DFT results

ordered SrGa0.5Al0.5 (Amm2, No. 38), (001) slab; r2SCAN+rVV10; surface energy per unit area: 0.48 J/m^2